DFT results

At the r2SCAN meta-GGA level, NpAsTe (P4/nmm) shows a density of states N(E) averaged over approximately E_F ± 0.2 eV of 1.358 states/eV per atom, a near-E_F spin polarization of 88.45 % and a highest spin magnetic moment among all atomic sites of 3.600 μ_B.
According to DFT (PBEsol), tetragonal PuRh₂Si₂ (I4/mmm, no. 139) (+1% isotropic strain within the (100) plane) (remark: not the ground state) has a density of states N(E) averaged over approximately E_F ± 0.2 eV of 1.618 states/eV per atom, a near-E_F spin polarization of 73.73 %, a highest spin magnetic moment among all atomic sites of 5.019 μ_B, a strain energy per atom of 2.543 meV/atom and an avg. in-plane stress (+ = tension) of 2.582 GPa.
According to DFT (PBEsol), δ-WN (P-6m2) (+4.5% shear strain between [0001] and [1-100]) has a density of states N(E) averaged over approximately E_F ± 0.2 eV of 0.515 states/eV per atom, a mean magnitude of the group velocity on the Fermi surface of 6.854 10⁵ m/s, a strain energy per atom of 7.592 meV/atom and a τ_shear of 5.182 GPa.
At the WC level, cubic CdSe (Fm3̄m, no. 225) (+0.75% strain applied along the [001] axis) shows a density of states N(E) averaged over approximately E_F ± 0.2 eV of 0.330 states/eV per atom and a mean magnitude of the group velocity on the Fermi surface of 4.059 10⁵ m/s.
At the r2SCAN meta-GGA level, cubic TaRhNi₄ (F4̄3m, no. 216) shows a density of states N(E) averaged over approximately E_F ± 0.2 eV of 1.026 states/eV per atom.
At the TASK level, MoTlF6 (Fm-3m) shows a density of states N(E) averaged over approximately E_F ± 0.2 eV of 1.046 states/eV per atom, a near-E_F spin polarization of 100 % and a highest spin magnetic moment among all atomic sites of 0.966 μ_B.
According to vdW-DF-C09, orthorhombic Ti₆CdSn (Pmm2, no. 25) has a density of states N(E) averaged over approximately E_F ± 0.2 eV of 0.970 states/eV per atom.
At the WC level, tetragonal CdGa₂ (I4/mmm, no. 139) shows a density of states N(E) averaged over approximately E_F ± 0.2 eV of 0.385 states/eV per atom and a mean magnitude of the group velocity on the Fermi surface of 12.33 10⁵ m/s.
At the r2SCAN meta-GGA level, YSn2 (Cmcm) (+2.4% biaxial strain in the (001) plane, other dimensions held) shows a density of states N(E) averaged over approximately E_F ± 0.2 eV of 0.450 states/eV per atom, a strain energy per atom of 12.17 meV/atom and an avg. in-plane stress (+ = tension) of 2.927 GPa.
According to TASK, monoclinic Nb₃MoAs₆ (Cm, no. 8) has a density of states N(E) averaged over approximately E_F ± 0.2 eV of 0.339 states/eV per atom.
According to SCAN, cubic CaMoF₆ (Fm3̄m, no. 225) has a density of states N(E) averaged over approximately E_F ± 0.2 eV of 0.940 states/eV per atom, a near-E_F spin polarization of 100 % and a highest spin magnetic moment among all atomic sites of 1.741 μ_B.
At the DFT (PBEsol) level, rhombohedral ordered YTe₀.₅S₀.₅ (R3m, no. 160) shows a density of states N(E) averaged over approximately E_F ± 0.2 eV of 0.177 states/eV per atom, a mean magnitude of the group velocity on the Fermi surface of 3.364 10⁵ m/s, a G_Hill of 50.11 GPa, an E_VRH of 125.3 GPa, an energy difference ΔE with respect to the P63/mmc phase of 16.80 meV/atom and a Poisson's ratio from the Hill-averaged bulk and shear moduli of 0.250.